Computed values

| Compound | Space group | Functional | Bulk modulus B [GPa] |
|---|---|---|---|
| hexagonal Ta4Ni3 | P6/mmm, #191 | r2SCAN+rVV10 | 232 |
| SbTeSe4 | P-1 | r2SCAN+rVV10 | 19 |